F3LiMn (Pnma) by r²SCAN+U → computed least direct gap 5.00 eV
Be6O8Si (Pmn21) by HSE06 → computed least direct gap 8.62 eV
MgSn2Te3 (P-3m1) by HSE06 → computed least direct gap 0.58 eV
ilmenite-type CoMnO3 by r²SCAN+U → computed least direct gap 1.54 eV
ErLiSe2 (R-3m) by HSE06 (remark: 4f levels left out) → computed least direct gap 3.73 eV, computed band gap with spin-orbit coupling 2.30 eV
pyrite-type CdSe2 by HSE06 → computed least direct gap 1.69 eV, density 6.02 g/cm³, energy above competing phases 69 meV/atom
PbTe (P63/mmc) by HSE06 → computed least direct gap 0.92 eV; vs experiment: PbTe (rocksalt, Fm-3m): smallest direct gap = 0.32 eV (300 K)
O2S (Aea2) by HSE06+D3 → computed least direct gap 5.04 eV, density 1.96 g/cm³, energy above competing phases -21 meV/atom; vs experiment: O2S (phase not stated): density = 1.928 g/cm³ (82 K)
chalcopyrite GeSb2Zn by HSE06 → computed least direct gap 0.61 eV
BiRhTe (Pbca) by r²SCAN+rVV10 → computed least direct gap 0.26 eV
Hf2TeSe2S (P2/m) by r²SCAN → computed least direct gap 0.22 eV
Li3O4P (Cmcm), no spin by r²SCAN+rVV10 → computed least direct gap 6.53 eV; vs experiment: Li3O4P (γ, Pnma): band gap = 8.0 eV (single crystal)